Calculated properties

When RbNbSe2 (space group P63/mmc) is calculated with r2SCAN+rVV10, the cell volume per atom is 24 Å^3/atom. We ran DFT-r2SCAN on Mg2Pt3Bi (space group P4/nmm, No. 129) and found that its net magnetic moment μ is 0.0 μB/atom. We ran DFT-HSE06 on lithium chromate (Li2CrO4) (space group R-3, No. 148) and found that its theoretical smallest direct band-gap energy Eg,dir is 4.43 eV. When InGaSe3 (space group P31c) is calculated with r2SCAN+rVV10, the exfoliation energy per unit area is 16.0 meV/Å^2. When Ca3Cu4Si2 (space group Cmmm) is calculated with DFT-PBEsol, the net magnetic moment μ is 0.0 μB/atom. We ran DFT-r2SCAN on ordered Hg0.5Zn0.5GeO3 (space group C2/c, No. 15) and found that its net magnetic moment μ is 0.0 μB/atom. When a (0001)-oriented Sr3BeO4 surface (space group R-3c, No. 167) is calculated with DFT-r2SCAN, the surface energy per unit area is 0.9 J m⁻². We ran DFT-r2SCAN on orthorhombic potassium niobate and found that its mh* along the heaviest direction is 2.59 m_0, its vertical energy spacing from the valence band edge to the next band below is 0.03 eV, its smallest energy separation to the next band among states near the valence band maximum is 0.02 eV and its abs(Ev↑ − Ev↓) is 0.00 eV.